Task: estimate the r²SCAN result for Ca3Au4Zn2Sn2 in P-3m1.
Answer: Bader volume averaged over Ca sites 14.0 Å³, Bader volume averaged over Au sites 31.2 Å³, Bader volume averaged over Zn sites 19.6 Å³ and Bader volume averaged over Sn sites 24.9 Å³